Calculated properties

Q: What does r²SCAN + SOC give for electrons in Ba2P2TeO9 in P-1?
A: The thermoelectric power at 600 K and a carrier density of 1e+18 cm⁻³ is -664 μV K⁻¹, the thermoelectric power at 600 K and a carrier density of 1e+19 cm⁻³ is -465 μV K⁻¹, the thermoelectric power at 600 K and a carrier density of 1e+20 cm⁻³ is -267 μV K⁻¹ and the thermoelectric power at 600 K and a carrier density of 1e+21 cm⁻³ is -72 μV K⁻¹.

Q: What does HSE06 + SOC give for electrons in Rb$_2$ZnH$_4$ in Pnma, No. 62?
A: The thermoelectric power at 600 K and a carrier density of 1e+18 cm⁻³ is -659 μV K⁻¹, the thermoelectric power at 600 K and a carrier density of 1e+19 cm⁻³ is -461 μV K⁻¹, the thermoelectric power at 600 K and a carrier density of 1e+20 cm⁻³ is -266 μV K⁻¹ and the thermoelectric power at 600 K and a carrier density of 1e+21 cm⁻³ is -87 μV K⁻¹.

Q: What does HSE06 + SOC give for holes in SrTa$_2$O$_6$ in P4/mmm, No. 123?
A: The thermoelectric power at 600 K and a carrier density of 1e+18 cm⁻³ is 780 μV K⁻¹, the thermoelectric power at 600 K and a carrier density of 1e+19 cm⁻³ is 582 μV K⁻¹, the thermoelectric power at 600 K and a carrier density of 1e+20 cm⁻³ is 384 μV K⁻¹ and the thermoelectric power at 600 K and a carrier density of 1e+21 cm⁻³ is 191 μV K⁻¹.

Task: estimate the r²SCAN + SOC result for electrons in Ba$_3$Te$_2$S in P-3m1, No. 164.
Answer: thermoelectric power at 600 K and a carrier density of 1e+18 cm⁻³ -586 μV K⁻¹, thermoelectric power at 600 K and a carrier density of 1e+19 cm⁻³ -388 μV K⁻¹, thermoelectric power at 600 K and a carrier density of 1e+20 cm⁻³ -199 μV K⁻¹ and thermoelectric power at 600 K and a carrier density of 1e+21 cm⁻³ -58 μV K⁻¹

Q: What does r²SCAN + SOC give for holes in LiTcO$_4$·3H$_2$O in P6$_3$mc, No. 186 (remark: The holes are so heavy that they may hop rather than move in bands, which the calculation assumes)?
A: The thermoelectric power at 600 K and a carrier density of 1e+18 cm⁻³ is 856 μV K⁻¹, the thermoelectric power at 600 K and a carrier density of 1e+19 cm⁻³ is 658 μV K⁻¹, the thermoelectric power at 600 K and a carrier density of 1e+20 cm⁻³ is 460 μV K⁻¹ and the thermoelectric power at 600 K and a carrier density of 1e+21 cm⁻³ is 264 μV K⁻¹.

Q: What does r²SCAN + SOC give for electrons in Sb$_2$AsSe$_2$ in C2/m, No. 12 (remark: The undoped crystal's own electrons and holes change the coefficient by 10 μV/K or more up to 10¹⁸ per cm³ at 300 K, up to 10¹⁹ at 600 K and up to 10²⁰ at 900 K, and the second set's often at heavier doping and lower temperature too. Those values hang on the gap, and on giving electrons and holes the same relaxation time. r2SCAN usually makes a gap too narrow. HSE06 gives these bands a gap of 0.29 eV)?
A: The thermoelectric power at 600 K and a carrier density of 1e+18 cm⁻³ is -107 μV K⁻¹, the thermoelectric power at 600 K and a carrier density of 1e+19 cm⁻³ is -178 μV K⁻¹ and the thermoelectric power at 600 K and a carrier density of 1e+20 cm⁻³ is -122 μV K⁻¹.

Q: What does HSE06 + SOC give for electrons in Cu2WS4 in P-42m?
A: The thermoelectric power at 600 K and a carrier density of 1e+18 cm⁻³ is -662 μV K⁻¹, the thermoelectric power at 600 K and a carrier density of 1e+19 cm⁻³ is -464 μV K⁻¹, the thermoelectric power at 600 K and a carrier density of 1e+20 cm⁻³ is -270 μV K⁻¹ and the thermoelectric power at 600 K and a carrier density of 1e+21 cm⁻³ is -108 μV K⁻¹.

Task: estimate the HSE06 + SOC result for holes in Ba$_3$Ge$_2$N$_2$ in P2$_1$/m, No. 11.
Answer: thermoelectric power at 600 K and a carrier density of 1e+18 cm⁻³ -10 μV K⁻¹, thermoelectric power at 600 K and a carrier density of 1e+19 cm⁻³ -10 μV K⁻¹, thermoelectric power at 600 K and a carrier density of 1e+20 cm⁻³ -10 μV K⁻¹ and thermoelectric power at 600 K and a carrier density of 1e+21 cm⁻³ -16 μV K⁻¹

Q: What does r²SCAN + SOC give for electrons in CdSnAsP in Cc, No. 9 (remark: The undoped crystal's own electrons and holes change the coefficient by 10 μV/K or more up to 10¹⁸ per cm³ at 900 K, and the second set's often at heavier doping and lower temperature too. Those values hang on the gap, and on giving electrons and holes the same relaxation time. r2SCAN usually makes a gap too narrow. HSE06 gives these bands a gap of 0.74 eV)?
A: The thermoelectric power at 600 K and a carrier density of 1e+18 cm⁻³ is -206 μV K⁻¹ and the thermoelectric power at 600 K and a carrier density of 1e+19 cm⁻³ is -82 μV K⁻¹.

Q: What does HSE06 + SOC give for electrons in Ba2PtO3 in Immm?
A: The thermoelectric power at 600 K and a carrier density of 1e+18 cm⁻³ is -672 μV K⁻¹, the thermoelectric power at 600 K and a carrier density of 1e+19 cm⁻³ is -474 μV K⁻¹, the thermoelectric power at 600 K and a carrier density of 1e+20 cm⁻³ is -279 μV K⁻¹ and the thermoelectric power at 600 K and a carrier density of 1e+21 cm⁻³ is -100 μV K⁻¹.

Q: What does r²SCAN + SOC give for holes in CaMg$_2$WN$_4$ in Pmn2$_1$, No. 31?
A: The thermoelectric power at 600 K and a carrier density of 1e+18 cm⁻³ is 840 μV K⁻¹, the thermoelectric power at 600 K and a carrier density of 1e+19 cm⁻³ is 642 μV K⁻¹, the thermoelectric power at 600 K and a carrier density of 1e+20 cm⁻³ is 444 μV K⁻¹ and the thermoelectric power at 600 K and a carrier density of 1e+21 cm⁻³ is 248 μV K⁻¹.

Task: estimate the HSE06 + SOC result for holes in Ba$_5$SrO$_6$ in C2/m, No. 12.
Answer: thermoelectric power at 600 K and a carrier density of 1e+18 cm⁻³ 778 μV K⁻¹, thermoelectric power at 600 K and a carrier density of 1e+19 cm⁻³ 580 μV K⁻¹, thermoelectric power at 600 K and a carrier density of 1e+20 cm⁻³ 383 μV K⁻¹ and thermoelectric power at 600 K and a carrier density of 1e+21 cm⁻³ 195 μV K⁻¹

Task: estimate the r²SCAN + SOC result for electrons in AgZnPS4 in I-4.
Answer: thermoelectric power at 600 K and a carrier density of 1e+18 cm⁻³ -780 μV K⁻¹, thermoelectric power at 600 K and a carrier density of 1e+19 cm⁻³ -582 μV K⁻¹, thermoelectric power at 600 K and a carrier density of 1e+20 cm⁻³ -384 μV K⁻¹ and thermoelectric power at 600 K and a carrier density of 1e+21 cm⁻³ -187 μV K⁻¹

Task: estimate the HSE06 + SOC result for holes in SrAl$_2$Ge$_2$O$_8$ in P-3, No. 147 (remark: The holes are so heavy that they may hop rather than move in bands, which the calculation assumes).
Answer: thermoelectric power at 600 K and a carrier density of 1e+18 cm⁻³ 812 μV K⁻¹, thermoelectric power at 600 K and a carrier density of 1e+19 cm⁻³ 614 μV K⁻¹, thermoelectric power at 600 K and a carrier density of 1e+20 cm⁻³ 415 μV K⁻¹ and thermoelectric power at 600 K and a carrier density of 1e+21 cm⁻³ 216 μV K⁻¹

Q: What does r²SCAN + SOC give for holes in α-Sr3(PO4)2 in R-3m?
A: The thermoelectric power at 600 K and a carrier density of 1e+18 cm⁻³ is 786 μV K⁻¹, the thermoelectric power at 600 K and a carrier density of 1e+19 cm⁻³ is 587 μV K⁻¹, the thermoelectric power at 600 K and a carrier density of 1e+20 cm⁻³ is 390 μV K⁻¹ and the thermoelectric power at 600 K and a carrier density of 1e+21 cm⁻³ is 198 μV K⁻¹.

Task: estimate the HSE06 + SOC result for holes in PdGeO$_4$ in C2/m, No. 12.
Answer: thermoelectric power at 600 K and a carrier density of 1e+18 cm⁻³ 788 μV K⁻¹, thermoelectric power at 600 K and a carrier density of 1e+19 cm⁻³ 590 μV K⁻¹, thermoelectric power at 600 K and a carrier density of 1e+20 cm⁻³ 392 μV K⁻¹ and thermoelectric power at 600 K and a carrier density of 1e+21 cm⁻³ 204 μV K⁻¹

Q: What does r²SCAN + SOC give for holes in BiSb$_7$Te$_{12}$ in C2/m, No. 12 (remark: The undoped crystal's own electrons and holes change the coefficient by 10 μV/K or more up to 10¹⁸ per cm³ at 300 K, up to 10¹⁹ at 600 K and up to 10²⁰ at 900 K, and the second set's often at heavier doping and lower temperature too. Those values hang on the gap, and on giving electrons and holes the same relaxation time. r2SCAN usually makes a gap too narrow. In the DFT code and without spin-orbit coupling, HSE06 gives these bands a gap of 0.48 eV)?
A: The thermoelectric power at 600 K and a carrier density of 1e+18 cm⁻³ is 65 μV K⁻¹, the thermoelectric power at 600 K and a carrier density of 1e+19 cm⁻³ is 165 μV K⁻¹, the thermoelectric power at 600 K and a carrier density of 1e+20 cm⁻³ is 179 μV K⁻¹ and the thermoelectric power at 600 K and a carrier density of 1e+21 cm⁻³ is 47 μV K⁻¹.

Task: estimate the HSE06 + SOC result for holes in Sr4Ti3O10 in I4/mmm.
Answer: thermoelectric power at 600 K and a carrier density of 1e+18 cm⁻³ 791 μV K⁻¹, thermoelectric power at 600 K and a carrier density of 1e+19 cm⁻³ 593 μV K⁻¹, thermoelectric power at 600 K and a carrier density of 1e+20 cm⁻³ 396 μV K⁻¹ and thermoelectric power at 600 K and a carrier density of 1e+21 cm⁻³ 207 μV K⁻¹

Task: estimate the r²SCAN + SOC result for electrons in Ca$_3$BN$_3$ in P4/mmm, No. 123 (remark: The undoped crystal's own electrons and holes change the coefficient by 10 μV/K or more up to 10¹⁸ per cm³ at 900 K, and the second set's often at heavier doping and lower temperature too. Those values hang on the gap, and on giving electrons and holes the same relaxation time. r2SCAN usually makes a gap too narrow. HSE06 gives these bands a gap of 1.32 eV).
Answer: thermoelectric power at 600 K and a carrier density of 1e+18 cm⁻³ -475 μV K⁻¹, thermoelectric power at 600 K and a carrier density of 1e+19 cm⁻³ -281 μV K⁻¹, thermoelectric power at 600 K and a carrier density of 1e+20 cm⁻³ -122 μV K⁻¹ and thermoelectric power at 600 K and a carrier density of 1e+21 cm⁻³ -82 μV K⁻¹

Task: estimate the r²SCAN + SOC result for holes in Rb$_3$Co(CN)$_6$ in P2$_1$/c, No. 14 (remark: The holes are so heavy that they may hop rather than move in bands, which the calculation assumes).
Answer: thermoelectric power at 600 K and a carrier density of 1e+18 cm⁻³ 819 μV K⁻¹, thermoelectric power at 600 K and a carrier density of 1e+19 cm⁻³ 620 μV K⁻¹, thermoelectric power at 600 K and a carrier density of 1e+20 cm⁻³ 422 μV K⁻¹ and thermoelectric power at 600 K and a carrier density of 1e+21 cm⁻³ 225 μV K⁻¹

Task: estimate the HSE06 + SOC result for electrons in HfNb(PO$_4$)$_3$ in R3c, No. 161.
Answer: thermoelectric power at 600 K and a carrier density of 1e+18 cm⁻³ -754 μV K⁻¹, thermoelectric power at 600 K and a carrier density of 1e+19 cm⁻³ -556 μV K⁻¹, thermoelectric power at 600 K and a carrier density of 1e+20 cm⁻³ -357 μV K⁻¹ and thermoelectric power at 600 K and a carrier density of 1e+21 cm⁻³ -153 μV K⁻¹

Q: What does r²SCAN + SOC give for holes in CaGaAlSe4 in P4/nbm?
A: The thermoelectric power at 600 K and a carrier density of 1e+18 cm⁻³ is 679 μV K⁻¹, the thermoelectric power at 600 K and a carrier density of 1e+19 cm⁻³ is 480 μV K⁻¹, the thermoelectric power at 600 K and a carrier density of 1e+20 cm⁻³ is 285 μV K⁻¹ and the thermoelectric power at 600 K and a carrier density of 1e+21 cm⁻³ is 109 μV K⁻¹.

Task: estimate the r²SCAN + SOC result for electrons in MgHfO$_3$ in R-3, No. 148.
Answer: thermoelectric power at 600 K and a carrier density of 1e+18 cm⁻³ -825 μV K⁻¹, thermoelectric power at 600 K and a carrier density of 1e+19 cm⁻³ -627 μV K⁻¹, thermoelectric power at 600 K and a carrier density of 1e+20 cm⁻³ -428 μV K⁻¹ and thermoelectric power at 600 K and a carrier density of 1e+21 cm⁻³ -227 μV K⁻¹

Task: estimate the HSE06 + SOC result for holes in ordered In$_{0.875}$Al$_{0.125}$Sb in F-43m, No. 216.
Answer: thermoelectric power at 600 K and a carrier density of 1e+18 cm⁻³ 435 μV K⁻¹, thermoelectric power at 600 K and a carrier density of 1e+19 cm⁻³ 308 μV K⁻¹, thermoelectric power at 600 K and a carrier density of 1e+20 cm⁻³ 136 μV K⁻¹ and thermoelectric power at 600 K and a carrier density of 1e+21 cm⁻³ 43 μV K⁻¹

Task: estimate the r²SCAN + SOC result for electrons in AlSiCN in P3m1.
Answer: thermoelectric power at 600 K and a carrier density of 1e+18 cm⁻³ -664 μV K⁻¹, thermoelectric power at 600 K and a carrier density of 1e+19 cm⁻³ -466 μV K⁻¹, thermoelectric power at 600 K and a carrier density of 1e+20 cm⁻³ -272 μV K⁻¹ and thermoelectric power at 600 K and a carrier density of 1e+21 cm⁻³ -105 μV K⁻¹

Q: What does HSE06 + SOC give for holes in K$_2$PbP$_4$O$_{12}$ in I-4, No. 82?
A: The thermoelectric power at 600 K and a carrier density of 1e+18 cm⁻³ is 648 μV K⁻¹, the thermoelectric power at 600 K and a carrier density of 1e+19 cm⁻³ is 451 μV K⁻¹, the thermoelectric power at 600 K and a carrier density of 1e+20 cm⁻³ is 258 μV K⁻¹ and the thermoelectric power at 600 K and a carrier density of 1e+21 cm⁻³ is 100 μV K⁻¹.

Task: estimate the HSE06 + SOC result for electrons in ordered Ga$_{0.75}$Al$_{0.25}$P in P-43m, No. 215.
Answer: thermoelectric power at 600 K and a carrier density of 1e+18 cm⁻³ -606 μV K⁻¹, thermoelectric power at 600 K and a carrier density of 1e+19 cm⁻³ -408 μV K⁻¹, thermoelectric power at 600 K and a carrier density of 1e+20 cm⁻³ -218 μV K⁻¹ and thermoelectric power at 600 K and a carrier density of 1e+21 cm⁻³ -86 μV K⁻¹

Task: estimate the r²SCAN + SOC result for holes in HfNCl in R-3m.
Answer: thermoelectric power at 600 K and a carrier density of 1e+18 cm⁻³ 603 μV K⁻¹, thermoelectric power at 600 K and a carrier density of 1e+19 cm⁻³ 406 μV K⁻¹, thermoelectric power at 600 K and a carrier density of 1e+20 cm⁻³ 216 μV K⁻¹ and thermoelectric power at 600 K and a carrier density of 1e+21 cm⁻³ 81 μV K⁻¹

Q: What does r²SCAN + SOC give for electrons in NaSCN·2H$_2$O in C2/c, No. 15?
A: The thermoelectric power at 600 K and a carrier density of 1e+18 cm⁻³ is -602 μV K⁻¹, the thermoelectric power at 600 K and a carrier density of 1e+19 cm⁻³ is -406 μV K⁻¹, the thermoelectric power at 600 K and a carrier density of 1e+20 cm⁻³ is -231 μV K⁻¹ and the thermoelectric power at 600 K and a carrier density of 1e+21 cm⁻³ is -108 μV K⁻¹.

Q: What does r²SCAN + SOC give for electrons in Pd$_3$P$_2$S$_8$ in P-3m1, No. 164?
A: The thermoelectric power at 600 K and a carrier density of 1e+18 cm⁻³ is -695 μV K⁻¹, the thermoelectric power at 600 K and a carrier density of 1e+19 cm⁻³ is -497 μV K⁻¹, the thermoelectric power at 600 K and a carrier density of 1e+20 cm⁻³ is -301 μV K⁻¹ and the thermoelectric power at 600 K and a carrier density of 1e+21 cm⁻³ is -126 μV K⁻¹.

Q: What does r²SCAN + SOC give for electrons in CdIn$_4$As$_4$S in R3m, No. 160 (remark: The undoped crystal's own electrons and holes change the coefficient by 10 μV/K or more up to 10¹⁸ per cm³ at 600 K and up to 10¹⁸ at 900 K, and the second set's often at heavier doping and lower temperature too. Those values hang on the gap, and on giving electrons and holes the same relaxation time. r2SCAN usually makes a gap too narrow. HSE06 gives these bands a gap of 0.39 eV)?
A: The thermoelectric power at 600 K and a carrier density of 1e+18 cm⁻³ is -124 μV K⁻¹ and the thermoelectric power at 600 K and a carrier density of 1e+19 cm⁻³ is -74 μV K⁻¹.

Task: estimate the HSE06 + SOC result for electrons in HgZnSe2 in Pmn21.
Answer: thermoelectric power at 600 K and a carrier density of 1e+18 cm⁻³ -274 μV K⁻¹ and thermoelectric power at 600 K and a carrier density of 1e+19 cm⁻³ -112 μV K⁻¹